Calculated properties

In4GaBP6 (C222) by PET-OMat-S (machine-learned potential) => volume 22.5 Å³ per atom
CsLi2P (R-3m, #166) by DD-r²SCANH => computed Eg (direct) 1.726 eV
In5P2As2Sb (Cm, #8), -0.8% [100] uniaxial strain by r²SCAN+D3(BJ)-ATM => volume 28.1 Å³ per atom
MgGeSb2 (I-42d, #122) by PET-OMat-S (machine-learned potential) => volume 32.6 Å³ per atom
GePdNi2Si2 (P4mm) by DFT (PBEsol) => bulk modulus K 157 GPa
SrPt2Zn3 (P6/mmm, #191) by TM => E_f -0.53 eV per atom
CsRbH4N2 (Pm) by DFT-LDA => E_f -0.58 eV per atom
HfPt2Ag (I4/mmm, #139) by HSE06 hybrid DFT => E_f -0.89 eV per atom
YAlCO (R-3m, #166) by r2SCAN meta-GGA => E_f -1.92 eV per atom
Ca3In6BiSb2 (C2/m, #12) by HSE06 hybrid DFT => density of states within about 0.4 eV of the Fermi energy 0.363 states/eV per atom, mixing enthalpy with respect to P4/mmm CaIn2Bi and P4/mmm CaIn2Sb 0.341 meV atom⁻¹
SrInP (P3m1, #156) by r2SCAN meta-GGA => electron effective mass 0.32 mₑ
TiGeSi2O8 (Immm, #71), +1.6% (001) biaxial strain by optB88-vdW => volume 9.4 Å³ per atom